rhombohedral NaInS2 (space group #160); AM05; ΔE_f -0.94 eV atom⁻¹
tetragonal VGaFe2 (space group #123); r²SCAN; ΔE_f -0.03 eV atom⁻¹
Au2CdSiS4 (space group Pmn21); PBEsol; ΔE_f -0.35 eV atom⁻¹
triclinic LiCuAl2SeTe3 (space group #1); r²SCAN; ΔE_f -0.72 eV atom⁻¹